We ran PBE0@PBE on monoclinic hafnium disulfide (HfS2) (space group P21/c, monoclinic) and found that its calculated band gap is 2.5 eV. In experiments on HfS2 (C6), the band gap is 1.96 eV (indirect).
When tetragonal CoPdPt2Ge2Si2 (space group I4mm, tetragonal) (+1% biaxial strain parallel to (001)) is calculated with LAK, the calculated band gap is 0.0 eV.
We ran r2SCAN on trigonal ordered Zr0.5Ti0.5S2 (space group P-3m1, trigonal) (+1.8% [0001]/[1-100] shear strain) and found that its calculated band gap is 0.3 eV.
We ran GW (G₀W₀@PBE) on hexagonal ordered Sn0.5Si0.5C (space group P63mc, hexagonal) ((0001) in-plane biaxial strain of -2.4%, no out-of-plane cell relaxation) and found that its calculated band gap is 1.5 eV.
We ran PBEsol+D3(BJ) on monoclinic InAl5N6 (space group Cm, monoclinic) (-0.5% strain applied along the [100] axis) and found that its calculated band gap is 2.6 eV.
When tetragonal niobium pentafluoride (NbF5) (space group I4/m, tetragonal) (cell parameters taken from BiF5) is calculated with HSE06@PBE, the calculated band gap is 7.1 eV.
We ran HSE06@PBE on rhombohedral BiAlO3 (space group R-3c, rhombohedral) and found that its calculated band gap is 3.6 eV.
When In4GaAs2Sb3 (space group Cm) (+1.5% biaxial strain in the (100) plane, other dimensions held) is calculated with PBEsol, the calculated band gap is 0.0 eV.
We ran LAK on monoclinic ordered Sn0.5Si1.5GeC (space group Pm, monoclinic) and found that its calculated band gap is 0.2 eV.
We ran r2SCAN on tetragonal ordered Ca0.5Ba0.5TiO3 (space group P4/mmm, tetragonal) and found that its calculated band gap is 2.2 eV.
We ran PBE on L21 MnFe2Al (cell parameters taken from VFe2Al) and found that its calculated band gap is 0.0 eV.
When CaZrO3 (space group P3m1) (-2% biaxial strain in the (0001) plane) is calculated with HSE06@PBE, the calculated band gap is 5.5 eV.